OFR2 run on Cu₅Fe [Cmmm, No. 65] finished: net spin moment = 0.5 μB/atom
mBEEF run on CuSnF₆ [P3̄1c, No. 163] finished: net spin moment = 0.1 μB/atom